Computed values

amorphous InGaZnO4 of low density (5.24 g/cm³), O atom (bonded to 4 In; 2.92 Å from the defect) at an O vacancy holding two H (charge +2; as one H on metal and a hydroxyl; the missing O was bonded to 2 In and 1 Ga; nearest metals Ga at 1.8 Å, In at 2.3 Å, In at 2.4 Å, Ga at 3.2 Å and In at 3.4 Å) by HSE06 on r²SCAN geometries (remark: such values missed their lab check; a learned potential made the glass) -> ¹⁷O quadrupolar coupling constant C_Q 3.62 MHz